Simulation summary

Q: What does r²SCAN give for triclinic BaCa3Si10O6N12 (P1, #1) (remark: without LO-TO splitting)?
A: The top optical phonon is 1209 cm⁻¹.

Task: estimate the r²SCAN result for monoclinic Ba2GeO4 (P21/m, #11) (remark: without LO-TO splitting).
Answer: top optical phonon 733 cm⁻¹